ferroelectric orthorhombic hafnium oxide, Zr on the Hf site adjacent to the H interstitial, charge -1, C1 symmetry by r²SCAN -> shortest H–Hf bond length at the defect 1.950 angstrom, net spin magnetic moment 0 Bohr magnetons